Simulation summary

* unsupported 8-cation-layer (101) slab cleaved from ferroelectric o-HfO2 (Pca21), polar direction c, strained -1.5% along both in-plane directions, no surface passivation: one-shot HSE06 on r2SCAN+rVV10 orbitals and geometries (remark: not checked against measurements; includes the effect of the field from its faces' net charge; it may have no barrier to the lower form; only metastable) slab excess energy over the equally strained bulk, divided by the combined area of both faces 1.977 J m⁻², energy relative to the unstrained bulk monoclinic (P21/c) phase 639.1 meV per cation